Calculated properties

crystal & symmetry & theory & result \\
\hline
Sc4Zr3O12 & P-1 & r2SCAN & minimum Sc–O interatomic distance 2.05 Å; minimum Zr–O interatomic distance 2.05 Å \\
Ta$_{3}$V$_{3}$Sb$_{2}$ & #155 & r2SCAN & minimum Ta–V interatomic distance 2.55 Å; minimum V–Sb interatomic distance 2.81 Å \\
K$_{2}$Sm$_{2}$PaSe$_{6}$ & #12 & r2SCAN+rVV10 & minimum Pa–Se interatomic distance 2.87 Å; minimum Sm–Se interatomic distance 2.92 Å; minimum K–Se interatomic distance 3.30 Å \\
La10GaSi5 & C2 & r2SCAN & minimum Si–Si interatomic distance 2.56 Å; minimum Ga–Si interatomic distance 2.64 Å; minimum La–Si interatomic distance 3.12 Å \\
C14H12O4S & Cc & r2SCAN+rVV10 & minimum C–H interatomic distance 1.08 Å; minimum C–O interatomic distance 1.24 Å; minimum C–C interatomic distance 1.36 Å; minimum O–S interatomic distance 1.43 Å \\
YOBr & P4/nmm & r2SCAN+rVV10 & minimum Y–O interatomic distance 2.22 Å; minimum Y–Br interatomic distance 3.16 Å \\
C8H7Cl4N2O2 & P21/m & r2SCAN+rVV10 & minimum H–N interatomic distance 1.02 Å; minimum C–H interatomic distance 1.09 Å; minimum C–N interatomic distance 1.15 Å; minimum C–O interatomic distance 1.26 Å; minimum C–C interatomic distance 1.37 Å; minimum C–Cl interatomic distance 1.71 Å \\
Zr$_{2}$IrCu & #26 & r2SCAN & minimum Ir–Cu interatomic distance 2.71 Å; minimum Zr–Ir interatomic distance 2.71 Å \\
Y2InSe & Cmcm & r2SCAN+rVV10 & minimum Y–Se interatomic distance 2.82 Å; minimum In–In interatomic distance 2.90 Å \\
Y(CH3ON)2(HCO2)3 & C2 & r2SCAN & minimum N–H interatomic distance 1.01 Å; minimum H–C interatomic distance 1.09 Å; minimum C–O interatomic distance 1.25 Å; minimum Y–O interatomic distance 2.31 Å \\
CaZnBi & #12 & r2SCAN+rVV10 & minimum Zn–Zn interatomic distance 2.49 Å; minimum Zn–Bi interatomic distance 2.82 Å; minimum Ca–Zn interatomic distance 3.13 Å \\
GdPdIn$_{2}$ & #63 & r2SCAN & minimum Pd–In interatomic distance 2.75 Å; minimum Gd–Pd interatomic distance 2.98 Å \\